DFT results

r²SCAN+rVV10 gives glassy Al0.51B0.25Si0.24O1.2N0.28 (remark: a learned potential made the glass) a dens. of 2.642 g/cm^3, a Young's modulus E of 114 GPa, a cation coordination number (mean) of 3.95, a bond length (mean) of 1.701 Å and an E_form of -2.57 eV/atom. r²SCAN+rVV10 gives amorphous Zn62Ga26In12 oxide (remark: a learned potential made the glass) a dens. of 5.651 g/cm^3, a Young's modulus E of 94.5 GPa, a cation coordination number (mean) of 4.44, a bond length (mean) of 1.987 Å and an E_form of -1.71 eV/atom. r²SCAN+rVV10 gives amorphous In64Zn24Ga12 oxide (remark: a learned potential made the glass) a dens. of 6.527 g/cm^3, a Young's modulus E of 107 GPa, a cation coordination number (mean) of 5.17, a bond length (mean) of 2.097 Å and an E_form of -1.76 eV/atom. r²SCAN+rVV10 gives glassy ZnO-GeO2-SnO2 (20 mol% GeO2 and 20 mol% SnO2, balance ZnO) (remark: a learned potential made the glass) a dens. of 5.591 g/cm^3, a Young's modulus E of 98.3 GPa, a cation coordination number (mean) of 4.64, a bond length (mean) of 1.973 Å and an E_form of -1.66 eV/atom. r²SCAN+rVV10 gives amorphous Si67B33 oxynitride with 33% N (remark: a learned potential made the glass) a dens. of 2.324 g/cm^3, a Young's modulus E of 94.5 GPa, a cation coordination number (mean) of 3.64, a bond length (mean) of 1.599 Å and an E_form of -2.12 eV/atom. r²SCAN gives melt-quenched amorphous Co75Zr20P5 (remark: a learned potential made the glass) a dens. of 8.114 g/cm^3, an average coordination number of 12.3, a bond length (mean) of 2.643 Å and an E_form of -0.118 eV/atom. r²SCAN+rVV10 predicts that glassy Se52Si48 (remark: a learned potential made the glass) has a dens. of 3.233 g/cm^3, a Young's modulus E of 29.0 GPa, an average coordination number of 2.96, a bond length (mean) of 2.317 Å and an E_form of -0.259 eV/atom. r²SCAN predicts that amorphous Co38Ni32B30 (remark: a learned potential made the glass) has a dens. of 8.046 g/cm^3, an average coordination number of 11.8, a bond length (mean) of 2.335 Å and an E_form of -0.0476 eV/atom. r²SCAN+rVV10 predicts that amorphous Ge28Sb24Se28Te20 (remark: a learned potential made the glass) has a dens. of 5.290 g/cm^3, a Young's modulus E of 26.3 GPa, an average coordination number of 2.88, a bond length (mean) of 2.643 Å and an E_form of -0.0444 eV/atom. r²SCAN+rVV10 gives glassy SnO2-In2O3-Al2O3 (19.5 mol% In2O3 and 14.8 mol% Al2O3, balance SnO2) (remark: a learned potential made the glass) a dens. of 6.100 g/cm^3, a Young's modulus E of 127 GPa, a cation coordination number (mean) of 5.55, a bond length (mean) of 2.048 Å and an E_form of -2.05 eV/atom. r²SCAN+rVV10 gives glassy ZrO2-Al2O3-HfO2 (36.1 mol% HfO2 and 20.5 mol% Al2O3, balance ZrO2) (remark: a learned potential made the glass) a dens. of 6.229 g/cm^3, a Young's modulus E of 144 GPa, a cation coordination number (mean) of 5.84, a bond length (mean) of 2.039 Å and an E_form of -3.53 eV/atom. r²SCAN+rVV10 gives glassy Zn0.54Ga0.23In0.23O1.23 (remark: a learned potential made the glass) a dens. of 5.744 g/cm^3, a Young's modulus E of 92.0 GPa, a cation coordination number (mean) of 4.53, a bond length (mean) of 2.008 Å and an E_form of -1.70 eV/atom.